Calculated properties

## Ir1 Mo2 Rh1 [Pmm2], neutral missing Mo atom (site 2 of 2), 32-atom simulation cell
r2SCAN results
mean outward displacement of first-shell atoms from the defect site: -0.032 Å
greatest distance moved by any host atom: 0.079 Å

## S3 Tl2 Zr1 [P21/m], neutral missing S atom (3-fold site), 24-atom simulation cell
r2SCAN+rVV10 results
mean outward displacement of first-shell atoms from the defect site: 0.159 Å
greatest distance moved by any host atom: 0.300 Å

## Hf1 N1 Zr2 [Cmc21], neutral missing N atom, 32-atom simulation cell
r2SCAN results
mean outward displacement of first-shell atoms from the defect site: 0.049 Å
greatest distance moved by any host atom: 0.076 Å

## Mo1 V4 Zr1 [F-43m], neutral missing Mo atom, 24-atom simulation cell
r2SCAN results
remark: doubtful: the result may have an error that comes from the set-up or the analysis
mean outward displacement of first-shell atoms from the defect site: 0.076 Å

## N5 Sc4 Y1 [C2/m], neutral Y antisite on the Sc site (site 2 of 2), 30-atom simulation cell
r2SCAN results
mean outward displacement of first-shell atoms from the defect site: 0.063 Å
greatest distance moved by any host atom: 0.065 Å

## Pt9CuSn2 [P4/mmm], neutral Cu-on-Pt antisite (site 3 of 4), 24-atom cell
r2SCAN results
mean outward displacement of first-shell atoms from the defect site: -0.031 Å
greatest distance moved by any host atom: 0.055 Å

## Au1 Mg4 Pd1 Pt2 [R-3m], neutral Au antisite on the Pt site, 32-atom simulation cell
r2SCAN results
mean outward displacement of first-shell atoms from the defect site: 0.038 Å
greatest distance moved by any host atom: 0.057 Å

## N6 Nb4 Ta1 V1 [R3], neutral vanadium antisite on the Ta site, 48-atom simulation cell
r2SCAN results
mean outward displacement of first-shell atoms from the defect site: -0.025 Å
greatest distance moved by any host atom: 0.034 Å